{"formula": "amorphous In-Ga-Zn oxide (In:Ga:Zn = 3:1:1)", "case": "In atom (neighbours O at 2.09, 2.16, 2.19 and 2.32 Å; nearest metal Zn at 3.16 Å; 2.14 Å from the defect) with the most spin in its sphere at an O vacancy (charge +1; the missing O was bonded to 1 In and 3 Zn; nearest metals In at 2.1 Å, Zn at 2.2 Å, Zn at 2.5 Å, Zn at 2.7 Å and Zn at 3.3 Å)", "xc": "r2SCAN meta-GGA", "remark": "a learned potential made the glass; it may ionize in a larger cell; this form is never the stable one in HSE06", "net s spin on the atom (in its PAW sphere) [electrons]": 0.119, "net p spin on the atom (in its PAW sphere) [electrons]": 0.045, "net d spin on the atom (in its PAW sphere) [electrons]": 0.002}